First-principles data

When Mg₃HfZr₅ (space group Cm, no. 8) is calculated with PET-OMAD-S (machine-learned potential), the bulk modulus is 61 GPa.
We ran SOGGA on Ag₂ScSn (space group P4/mmm, no. 123) and found that its bulk modulus is 97 GPa.
When Hg₃SSeTe (space group Imm2, no. 44) is calculated with PET-OMat-S (machine-learned potential), the bulk modulus is 40 GPa.
When V₄Pd (space group I4/mmm, no. 139) is calculated with PET-MAD-S 1.6 (machine-learned potential), the bulk modulus is 162 GPa.
We ran DFT-r2SCAN on V₉Ti₂Re (space group Cmmm, no. 65) and found that its bulk modulus is 188 GPa.
We ran DFT-PBEsol on SrCa₂N₂ (space group P3̄m1, no. 164) and found that its bulk modulus is 69 GPa.
When Ba2CrNbO6 (space group Fm-3m) is calculated with MACE-MPA-0 (machine-learned potential) (remark: not the ground state), the bulk modulus is 150 GPa.
We ran DFT-PBEsol on AcZn₂PN₄ (space group I4̄2m, no. 121) and found that its bulk modulus is 161 GPa.
When Ru₂AlP (space group P4/mmm, no. 123) is calculated with DFT-PBEsol, the bulk modulus is 249 GPa.
When Mo₈Pd (space group I4/mmm, no. 139) is calculated with DFT-r2SCAN, the bulk modulus is 253 GPa.
When Ca₂SeF₂ (space group I4/mmm, no. 139) is calculated with DFT (LDA), the bulk modulus is 73 GPa.
When Fe₃PtPd₂ (space group Cmmm, no. 65) is calculated with EAM (force field), the bulk modulus is 177 GPa.